## VPt9Zn2 (P4/mmm)
r2SCAN meta-GGA results
states at the Fermi level per eV per atom of its element (V 3d): 1.25
states at the Fermi level per eV per atom of its element (Pt 5d): 0.81
states at the Fermi level per eV per atom of its element (Zn 3d): 0.010

## monoclinic AlAuLa₄ (P2₁/m)
r2SCAN meta-GGA results
states at the Fermi level per eV per atom of its element (La 5d): 1.05
states at the Fermi level per eV per atom of its element (La 4f): 0.12
states at the Fermi level per eV per atom of its element (Au 5d): 0.086
states at the Fermi level per eV per atom of its element (Al 3p): 0.48

## LaNi4Zn (Cmmm)
r2SCAN meta-GGA results
states at the Fermi level per eV per atom of its element (La 5d): 0.37
states at the Fermi level per eV per atom of its element (La 4f): 0.049
states at the Fermi level per eV per atom of its element (Ni 3d): 0.68
states at the Fermi level per eV per atom of its element (Zn 3d): 0.013

## tetragonal Pb₂Pt (I4/mcm)
r2SCAN meta-GGA results
states at the Fermi level per eV per atom of its element (Pt 5d): 0.36
states at the Fermi level per eV per atom of its element (Pb 6s): 0.11
states at the Fermi level per eV per atom of its element (Pb 6p): 0.37

## monoclinic MoTiAs₄ (Cm)
r2SCAN meta-GGA results
states at the Fermi level per eV per atom of its element (Ti 3d): 0.13
states at the Fermi level per eV per atom of its element (Mo 4d): 0.077
states at the Fermi level per eV per atom of its element (As 4s): 0.002
states at the Fermi level per eV per atom of its element (As 4p): 0.030

## hexagonal ZnPtHf (P-62m)
r2SCAN meta-GGA results
states at the Fermi level per eV per atom of its element (Hf 5d): 0.81
states at the Fermi level per eV per atom of its element (Pt 5d): 0.16
states at the Fermi level per eV per atom of its element (Zn 3d): 0.010

## monoclinic Ir₃Mn (C2/m)
r2SCAN meta-GGA results
states at the Fermi level per eV per atom of its element (Mn 3d): 0.46
states at the Fermi level per eV per atom of its element (Ir 5d): 0.69

## monoclinic Ga₄In₇Sr₃ (C2/m)
r2SCAN meta-GGA results
states at the Fermi level per eV per atom of its element (Sr 4d): 0.30
states at the Fermi level per eV per atom of its element (In 5s): 0.10
states at the Fermi level per eV per atom of its element (In 5p): 0.24
states at the Fermi level per eV per atom of its element (Ga 4s): 0.055
states at the Fermi level per eV per atom of its element (Ga 4p): 0.26